First-principles data

Crystal & Symmetry & Method & Refractive index at 589 nm (along b) & Refractive index at 589 nm (at 18° from c) & Refractive index at 589 nm (at 56° from a) \\
\hline
BiTe2 & C2/m, #12 & r²SCAN+rVV10 shifted to the HSE06 gap & 4.07 & 5.58 & 5.45 \\